Calculated properties

r2SCAN on r2SCAN+rVV10 geometries predicts that an Al atom (bonded to 3 H and N, and to 3 Mo of the surface) of intact adsorbed AlH3(NMe3) on bare Mo(110) (coverage 0.89 per nm²) (remark: at best metastable, as a reacted form is lower) has a Bader charge on Al in the ground state of 1.96 e, a Q_Bader of Al (final state, incl. core-hole charge) of 1.21 e and a Bader electron gain ΔN of the adsorbate in response to core ionization (overestimates the transferred charge) of 1.27.
r2SCAN on r2SCAN+rVV10 geometries predicts that an Al atom (bonded to 4 Cl) of intact adsorbed Al2Cl6 on bare (111)-oriented copper surface (coverage 1.14 per nm²) (remark: partly dissociated, with a bond stretched by over 18%; at best metastable, as a reacted form is lower) has a Bader charge on Al in the ground state of 2.38 e, a Q_Bader of Al (final state, incl. core-hole charge) of 2.40 e and a Bader electron gain ΔN of the adsorbate in response to core ionization (overestimates the transferred charge) of 0.63.
r2SCAN on r2SCAN+rVV10 geometries gives a surface Al atom (bonded to 3 N, and to C of the adsorbate; level with the adsorbate-free surface's top heavy atom) beside intact adsorbed CF2 on bare AlN(10-10) surface (coverage 1.08 per nm²) (remark: at best metastable, as a reacted form is lower) a Bader charge on Al in the ground state of 2.35 e and a Q_Bader of Al (final state, incl. core-hole charge) of 2.51 e.
r2SCAN on r2SCAN+rVV10 geometries predicts that a surface Al atom (bonded to 3 O, and to Cl of the adsorbate; 0.3 Å above the adsorbate-free surface's top heavy atom) beside intact adsorbed WOCl4 on pristine (0001) facet of α-phase Al2O3 (coverage 0.73 per nm²) (remark: partly dissociated, with a bond stretched by over 18%; at best metastable, as a reacted form is lower; a bond of the surface opens) has a Bader charge on Al in the ground state of 2.46 e and a Q_Bader of Al (final state, incl. core-hole charge) of 2.84 e.
DFT (r2SCAN) predicts that Al on Hf's site next to Zr on Hf's site in monoclinic HfO2 (P21/c) (charge -1, atom: Al with 6 O at 1.85 to 2.11 Å, part of the defect) has a ground-state Bader charge of Al of 2.52 e.
DFT (r2SCAN) predicts that an Al atom (bonded to 5 O at 1.79 to 2.01 Å and 1 Cl at 2.49 Å; bonded to the added Cl; 3.5 Å into the amorphous Al2O3 from the electrode's outer plane) at interstitial Cl (2.2 Å into the amorphous Al2O3 from the electrode's outer plane) in a stack of Mo(110)/a-Al2O3/Mo(110) (+6.2 O/nm²) (remark: one small model of the interface; the stack has a lower, rebuilt form; includes a wider rearrangement of the stack) has a Bader charge on Al in the ground state of 2.59 e and an electron gain on the core-hole atom in bands within about 1 eV of the Fermi level of 0.05.
DFT (r2SCAN) predicts that the N_O-N_O associate in rhombohedral lanthanum aluminate (R-3c) (charge 0) has a Bader charge on a single Al atom at 1.7 Å from the defect centre of 2.49 e, an average Bader charge of 2 La atoms 2.3 Å from the defect center of 2.08 e, an average Bader charge of 2 O atoms 2.6 Å from the defect center of -1.54 e, a Bader charge on a single Al atom at 2.8 Å from the defect centre of 2.51 e, a Bader charge on a single O atom at 2.8 Å from the defect centre of -1.56 e and a Bader charge on a single Al atom at 3.1 Å from the defect centre of 2.50 e.
r2SCAN on r2SCAN+rVV10 geometries gives an Al atom (bonded to 3 C, and to O of the surface) of intact adsorbed AlMe3 on bare anatase TiO2(101) (coverage 0.86 per nm²) a Bader charge on Al in the ground state of 2.33 e, a Q_Bader of Al (final state, incl. core-hole charge) of 2.46 e and a Bader electron gain ΔN of the adsorbate in response to core ionization (overestimates the transferred charge) of 0.23.
r2SCAN on r2SCAN+rVV10 geometries predicts that an Al atom (bonded to 3 C, and to 3 W of the surface) of intact adsorbed AlMe3 on bare (110)-oriented tungsten surface (coverage 0.88 per nm²) (remark: at best metastable, as a reacted form is lower) has a Bader charge on Al in the ground state of 2.20 e, a Q_Bader of Al (final state, incl. core-hole charge) of 1.52 e and a Bader electron gain ΔN of the adsorbate in response to core ionization (overestimates the transferred charge) of 1.29.
r2SCAN on r2SCAN+rVV10 geometries gives a surface Al atom (bonded to 9 Al, and to Co of the adsorbate; 0.2 Å above the adsorbate-free surface's top heavy atom; one of 3 alike) beside intact adsorbed CoCp(CO)2 on bare (111)-oriented aluminum surface (coverage 0.91 per nm²) (remark: partly dissociated, with a bond stretched by over 18%) a Bader charge on Al in the ground state of 0.56 e, a Q_Bader of Al (final state, incl. core-hole charge) of -1.01 e and a difference between the highest and lowest initial-state Al 2p3/2 shifts of like atoms of 0.14 eV.